According to optB88-vdW//rev-vdW-DF2, the surface reaction SiHCl₂_ads → SiHCl_ads + Cl_ads on CoSi₂(110), Co/Si termination (remark: the same calculation in rev-vdW-DF2 missed its lab check) has an activation barrier relative to the adsorbed reactant of 0.28 eV.
According to rev-vdW-DF2//r²SCAN+rVV10, the reaction O-H* + Mo(C6H6)2 → O-Mo(C6H6)(C6H6·H)* on OH-terminated amorphous HfO₂ (6.7 OH nm⁻²) (in-plane cell area 1.19 nm²) (remark: not checked against measurements; a structure isn't fully relaxed; one patch of a glass that a learned potential made) has a reaction energy before product desorption, relative to the separated reactants of 0.00 eV.
According to r2SCAN meta-GGA, an O atom (bonded to 2 In and 1 Ga; 3.25 Å from the defect) at an O vacancy (charge 0; the missing O was bonded to 1 In and 2 Zn; nearest metals In at 2.0 Å, Zn at 2.2 Å, Zn at 2.6 Å, Ga at 3.1 Å and Ga at 3.3 Å) in amorphous InGaZnO4 of low density (4.75 g/cm³) (remark: such values missed their lab check; a learned potential made the glass; includes a lasting rearrangement of the glass; the sign means little, as η is near 1) has a ¹⁷O quadrupolar coupling constant C_Q of 3.64 MHz and a quadrupolar asymmetry of 0.90.
At the r²SCAN ΔSCF level, gallium replacing silicon in 4H-SiC (4H polytype, charge -1, on the Si site with 4 C at 1.89 to 1.90 Å, atom: Si with 4 C at 1.84 to 1.90 Å, 3.1 Å from the defect) (remark: such values missed their lab check; the frozen core may make Si's shifts 10 to 20% too large) shows a Si 2p core-level shift relative to the same site in the perfect crystal of -0.51 eV, a Si 2p BE shift referenced to the mean over Si sites in the pristine host of -0.50 eV, an initial-state term of ΔEB(Si 2p) (defective minus perfect crystal, same site) of -0.52 eV and a final-state contribution to the Si 2p core-level shift relative to the same site in the perfect crystal of 0.01 eV.
At the scalar-relativistic MP2 level, a free pair of neutral oxygen and osmium atoms (lowest electronic state found, relative to the separated-atom limit) (remark: not checked against measurements) shows an interaction energy at a separation of 0.6 Å of 483.2 eV and an interaction energy at a separation of 0.7 Å of 262.9 eV.
At the r2SCAN meta-GGA level, an O atom (bonded to 1 In, 1 Ga and 2 Zn; 2.26 Å from the defect) at an O vacancy (charge +2; the missing O was bonded to 3 In; nearest metals In at 2.2 Å, In at 2.5 Å, Ga at 2.7 Å, Zn at 2.7 Å and Zn at 2.8 Å) in amorphous In-Ga-Zn-O (In:Ga:Zn = 2:1:1) (remark: such values missed their lab check; a learned potential made the glass; includes a lasting rearrangement of the glass; the sign means little, as η is near 1) shows a ¹⁷O quadrupolar coupling constant C_Q of -2.92 MHz and a quadrupolar asymmetry of 0.97.
According to r2SCAN meta-GGA, the Si-P pair (Si on Cu's site and P on Cu's site) in Cu [Fm-3m] (108-site supercell, 4.40 Å apart, on lattice sites 4.37 Å apart, sharing 2 host neighbours) has a nearest P–Cu separation of 2.51 Å and a P off-site displacement of 0.02 Å.
According to B2GP-PLYP-D3(BJ)//ωB97X-D3(BJ), the gas-phase DEA reaction SO₂H₂ + e⁻ → HSO₂ + H⁻ (remark: not checked against measurements) has a 0 K thermochemical limit for the reaction of 2.37 eV.